Simulation summary

| crystal | case | theory | remark | result |
|---|---|---|---|---|
| Ga₂O₃ (amorphous) | Ga atom (neighbours O at 1.81, 1.89, 1.89 and 1.89 Å; nearest metal Ga at 2.96 Å), defect-free quenched configuration #6 | LAK ΔSCF on r2SCAN geometries | not checked against measurements; a learned potential made the glass | Ga 2p core-level shift (CLS) from the mean Ga binding energy in the pristine film -0.08 eV |
| non-crystalline InGaZnO₄ formed by cooling at 270 kelvin per picosecond | nearest metal to an H on metal at an O vacancy holding one H (charge -1; with two electrons trapped on metals) | LAK ΔSCF on r2SCAN geometries | not checked against measurements; a learned potential made the glass; without the cell's charged background, about 0.2 eV higher per unit of positive charge; most sites may ionize in a larger cell; some sites aren't minima in HSE06; some sites include a lasting rearrangement of the glass; most sites are probably less stable than at charge +1 | Ga 2p XPS binding-energy shift from the element's average in the defect-free film (mean over 14 Ga-occupied sites) -0.17 eV; lower end of the range of Ga 2p binding-energy shifts ΔE_b at 14 Ga sites (zero at the Ga mean of the film without defects) -0.83 eV; highest gallium 2p binding-energy shift among the 14 sites occupied by gallium, with that element's mean in the defect-free film taken as zero 0.09 eV; Ga 2p XPS binding energy shift from the gallium average of the defect-free film, mean of the 4 sites coordinated to 4 O and 1 H -0.13 eV |